{"compound": "bond-cleaving attack of F⁻ in water on the Ti–N bond of TiF3-NH2 (a model cluster for an oxidized Ti nitride surface)", "system": "pathway with the entering group first bound to the metal, at 1 M etchant with 3 more explicit waters", "method": "LC-ωPBE-D3(BJ)/SMD//B3LYP-D4", "remark": "this method missed its lab check; includes the metal's uptake of water; the metal may hold too few waters", "Gibbs free energy of the reactant complex relative to the separated reactants at 25 °C [kJ mol⁻¹]": -95.1}
{"compound": "HfZrO4", "space_group": "Pc, monoclinic", "system": "defect pair of Ga at the Hf position and La at the Hf position, polar orthorhombic phase, Hf and Zr in alternate (001) planes, charge -1, spin 1/2, about C1 symmetry, nucleus: O with 2 Hf at 2.07 to 2.12 Å and 1 Zr at 2.15 Å, 2.62 Å from the atom with the most spin", "method": "HSE06", "remark": "this charge is never the stable one", "¹⁷O Fermi contact term [MHz]": -7.14, "¹⁷O anisotropic HFCC A_aniso (A∥ = A_iso + 2A_aniso) [MHz]": -6.31, "¹⁷O quadrupole coupling constant [MHz]": 1.68, "EFG asymmetry (Vxx − Vyy)/Vzz": 0.44, "local spin population from Voronoi analysis [electrons]": 0.035, "spin-up minus spin-down s occupation in the atom's PAW sphere [electrons]": 0.001}
{"compound": "C", "space_group": "Fd-3m, cubic", "system": "defect pair of Al on a lattice site and Be on a lattice site, charge 0, spin 1/2, about Cs symmetry, nucleus: Al with 6 C at 1.87 to 2.22 Å and 1 Be at 1.94 Å, part of the defect, 1.97 Å from the atom with the most spin", "method": "r2SCAN on HSE06 geometries", "remark": "the sign means little, as η is near 1", "²⁷Al CQ [MHz]": 9.05}
{"compound": "fluorinated α-Al2O3(0001), with 15.3 bridging F per nm²", "system": "recoil ejection of F from the surface, kick 25° from the outward normal at a random open azimuth to the F atom, which has 2 F-Al bonds to the surface and is outermost, 1.37 nm² cell at 0 K, one trajectory after a recoil of 9.549 eV", "method": "r2SCAN molecular dynamics", "peak magnitude of the restoring force acting on the F recoil [eV/Å]": 3.84, "height gained by the fluorine atom at the force maximum [angstrom]": 0.65, "polar emission angle as the F comes clear of the surface [°]": 23, "lateral kinetic energy of the F atom as it clears the surface [eV]": 0.21, "kinetic energy Ek of the slab as the fluorine atom comes free of the surface [eV]": 0.48, "maximum atomic displacement in the slab as the F atom clears the surface [angstrom]": 0.17}